Within HSE, trigonal Sn₃S₅Te (space group P3m1, no. 156) (on the lattice of Zr3S5Te) is found to have a density of states within about 0.2 eV of the Fermi level of 0.122 states/eV per atom.
tetragonal Zr₂TiRh₃ (space group P4/mmm, no. 123) was studied in GGA-PBEsol, where its density of states within about 0.2 eV of the Fermi level equals 0.959 states/eV per atom, its Drude plasma energy (mean over directions) equals 4.178 eV, its Drude plasma energy (in the basal plane) equals 4.716 eV, its Drude plasma energy (along c) equals 2.811 eV, its resistivity times mean free path, ρλ (mean over directions) equals 10.23 10⁻¹⁶ Ω m² and its resistivity times mean free path, ρλ (in the basal plane) equals 8.146 10⁻¹⁶ Ω m².
Within HSE, rock-salt ZrN (-3% biaxial strain in the (111) plane) is found to have a density of states within about 0.2 eV of the Fermi level of 0.265 states/eV per atom and a mean Fermi velocity of 11.77 10⁵ m/s.
rhombohedral Ba₂Ni₂In (space group R3̄m, no. 166) (at 2 GPa) was studied in r²SCAN, where its density of states within about 0.2 eV of the Fermi level equals 1.045 states/eV per atom.
Within LDA, NbTiC2 (space group P4/mmm) is found to have a density of states within about 0.2 eV of the Fermi level of 0.312 states/eV per atom and a mean Fermi velocity of 6.356 10⁵ m/s.
BaSrF2 (space group R-3m) (+3% biaxial strain in the (0001) plane, other dimensions held) was studied in BLYP, where its density of states within about 0.2 eV of the Fermi level equals 0.241 states/eV per atom, its mean Fermi velocity equals 2.996 10⁵ m/s, its energy relative to the unstrained cell equals 12.79 meV/atom and its mean in-plane stress, positive in tension equals 2.215 GPa.
Within SCAN+rVV10, tetragonal RhPt₃ (space group P4/mmm, no. 123) is found to have a density of states within about 0.2 eV of the Fermi level of 1.676 states/eV per atom.
monoclinic Au₂PdCuIn₂ (space group C2, no. 5) was studied in r²SCAN, where its density of states within about 0.2 eV of the Fermi level equals 0.387 states/eV per atom, its Drude plasma energy (mean over directions) equals 6.574 eV and its resistivity times mean free path, ρλ (mean over directions) equals 10.61 10⁻¹⁶ Ω m².
Within LDA, tetragonal Pt₃Ni₂Au (space group P4/mmm, no. 123) is found to have a density of states within about 0.2 eV of the Fermi level of 1.503 states/eV per atom, a spin polarisation near the Fermi level of -23.95 % and a largest spin moment on one atom of 0.512 μB.
Within AM05, tetragonal CaCu₂In (space group P4/mmm, no. 123) is found to have a density of states within about 0.2 eV of the Fermi level of 0.406 states/eV per atom and a mean Fermi velocity of 7.423 10⁵ m/s.
Within r²SCAN, rhombohedral BaIrGe₂ (space group R3̄m, no. 166) is found to have a density of states within about 0.2 eV of the Fermi level of 0.599 states/eV per atom and a mean Fermi velocity of 4.336 10⁵ m/s.
Within HSE, hexagonal Zn₃Si (space group P6₃/mmc, no. 194) is found to have a density of states within about 0.2 eV of the Fermi level of 0.321 states/eV per atom.
Within LDA, cubic Sr₄As (space group Pm3̄m, no. 221) (on the lattice of Ba4As) (remark: doubtful: the average over energy may be far from the value at the Fermi level itself, and can even change the other way) is found to have a density of states within about 0.2 eV of the Fermi level of 1.247 states/eV per atom.
rhombohedral ZrV₂C₂ (space group R3̄m, no. 166) was studied in LDA, where its density of states within about 0.2 eV of the Fermi level equals 0.454 states/eV per atom.
Within HSE, trigonal CoZn₂ (space group P3̄m1, no. 164) is found to have a density of states within about 0.2 eV of the Fermi level of 0.232 states/eV per atom, a spin polarisation near the Fermi level of -9.21 % and a largest spin moment on one atom of 1.932 μB.
Within HSE, cubic Zr₆ZnSn (space group Pm3̄, no. 200) is found to have a density of states within about 0.2 eV of the Fermi level of 0.772 states/eV per atom.
Within SCAN, tetragonal MgAgZn₂ (space group I4/mmm, no. 139) is found to have a density of states within about 0.2 eV of the Fermi level of 0.231 states/eV per atom and a mean Fermi velocity of 10.93 10⁵ m/s.
Within MS-B86bl, orthorhombic Ta₂NbSi₆ (space group C222, no. 21) is found to have a density of states within about 0.2 eV of the Fermi level of 0.339 states/eV per atom.
tetragonal CuO (space group P4₂/mmc, no. 131) (+4.5% biaxial strain in the (100) plane) was studied in r2SCAN+rVV10, where its density of states within about 0.2 eV of the Fermi level equals 0.566 states/eV per atom, its mean Fermi velocity equals 2.886 10⁵ m/s, its energy relative to the unstrained cell equals 40.97 meV/atom and its mean in-plane stress, positive in tension equals 13.60 GPa.
tetragonal Zr₂PdP₃ (space group P4̄m2, no. 115) was studied in r²SCAN, where its density of states within about 0.2 eV of the Fermi level equals 0.318 states/eV per atom.
Within WC, cubic Ta₆AgSn (space group Pm3̄, no. 200) (remark: doubtful: the average over energy may be far from the value at the Fermi level itself, and can even change the other way) is found to have a density of states within about 0.2 eV of the Fermi level of 1.458 states/eV per atom.
hexagonal GaSH (space group P6̄m2, no. 187) was studied in GGA-PBEsol, where its density of states within about 0.2 eV of the Fermi level equals 0.300 states/eV per atom and its mean Fermi velocity equals 7.245 10⁵ m/s.
Within r²SCAN, Cd4SnTe5 (space group Immm) is found to have a density of states within about 0.2 eV of the Fermi level of 0.159 states/eV per atom.
Within LDA, trigonal Zr₂SSeTe₂ (space group P3m1, no. 156) is found to have a density of states within about 0.2 eV of the Fermi level of 0.234 states/eV per atom.